Calculated properties

formula & space group & functional & result \\
\hline
ordered FrTlI1.5Br0.5 & Pm, monoclinic & DFT (PBEsol) & softest optical mode frequency at q = 0 (negative if unstable) 12.79 cm⁻¹ \\
CsMg4P2As & P4/mmm, tetragonal & DFT (PBEsol) & elastic Debye temperature θD 284.7 K \\